{"compound": "hydrogen interstitial in low-density a-InGaZnO4 with a density of 5.24 g cm⁻³", "system": "q = +1, hydroxyl site: O coordinated by In (2.11 Å), Zn (2.17 Å), Zn (2.19 Å), next O 2.39 Å away from H", "method": "r2SCAN", "remark": "a learned potential made the glass; this method's wavenumbers just missed their lab check", "harmonic wavenumber of the O–H stretching mode [cm-1]": 3628, "O–H bond distance [Å]": 0.973, "q_Bader(H) [e]": 0.60}
{"compound": "amorphous indium gallium zinc oxide (In:Ga:Zn = 3:1:1 in atomic ratio) with interstitial hydrogen", "system": "charge +1, hydroxyl O bonded to In at 2.13, 2.18 and 2.25 Å, next O at 2.18 Å from H", "method": "r2SCAN", "remark": "a learned potential made the glass; this method's wavenumbers just missed their lab check", "harmonic wavenumber of the O–H stretching mode [cm-1]": 3583, "O–H bond distance [Å]": 0.975, "q_Bader(H) [e]": 0.59}
{"compound": "interstitial H in amorphous Ga-Zn oxide (Ga:Zn = 2:1)", "system": "charge +1, as a hydroxyl whose O is bonded to Ga at 1.88 Å, Ga at 1.88 Å, with the next O 1.61 Å from H", "method": "r2SCAN", "remark": "a learned potential made the glass; this method's wavenumbers just missed their lab check", "harmonic wavenumber of the O–H stretching mode [cm-1]": 2759, "O–H bond distance [Å]": 1.015, "q_Bader(H) [e]": 0.65}
{"compound": "amorphous indium gallium zinc oxide (In:Ga:Zn = 5:1:6 in atomic ratio) with interstitial hydrogen", "system": "-1 charge, hydroxyl H on an O linked to Zn at 2.07, 2.11 Å and In at 2.23 Å, next O at 1.71 Å from H", "method": "r2SCAN", "remark": "a learned potential made the glass; this method's wavenumbers just missed their lab check", "harmonic wavenumber of the O–H stretching mode [cm-1]": 3152, "O–H bond distance [Å]": 0.992, "q_Bader(H) [e]": 0.58}
{"compound": "hydrogen interstitial (H_i) in amorphous In-Ga oxide with In:Ga = 2:1", "system": "in charge state -1, bonded as H–O(In)2 with O–In distances 2.10, 2.17 Å, next O 2.09 Å from H", "method": "r2SCAN", "remark": "a learned potential made the glass; this method's wavenumbers just missed their lab check", "harmonic wavenumber of the O–H stretching mode [cm-1]": 3721, "O–H bond distance [Å]": 0.966, "q_Bader(H) [e]": 0.56}
{"compound": "amorphous indium gallium zinc oxide (In:Ga:Zn = 4:1:1 in atomic ratio) with interstitial hydrogen", "system": "q = -1, hydroxyl site: O coordinated by Zn (2.17 Å), In (2.21 Å), In (2.40 Å), next O 1.87 Å away from H", "method": "r2SCAN", "remark": "a learned potential made the glass; this method's wavenumbers just missed their lab check", "harmonic wavenumber of the O–H stretching mode [cm-1]": 3362, "O–H bond distance [Å]": 0.983, "q_Bader(H) [e]": 0.60}
{"compound": "hydrogen interstitial (H_i) in amorphous In-Zn oxide with In:Zn = 1:1", "system": "q = +1, hydroxyl site: O coordinated by Zn (2.04 Å), In (2.21 Å), In (2.25 Å), next O 1.6 Å away from H", "method": "r2SCAN", "remark": "a learned potential made the glass; this method's wavenumbers just missed their lab check", "harmonic wavenumber of the O–H stretching mode [cm-1]": 2885, "O–H bond distance [Å]": 1.008, "q_Bader(H) [e]": 0.61}
{"compound": "amorphous indium gallium zinc oxide (In:Ga:Zn = 1:2:1 in atomic ratio) with interstitial hydrogen", "system": "hydroxyl O bridging two Zn at 1.94 and 2.23 Å and one Ga at 1.96 Å, 1.85 Å between H and the next-closest O, defect in the +1 state", "method": "r2SCAN", "remark": "a learned potential made the glass; this method's wavenumbers just missed their lab check", "harmonic wavenumber of the O–H stretching mode [cm-1]": 3484, "O–H bond distance [Å]": 0.978, "q_Bader(H) [e]": 0.60}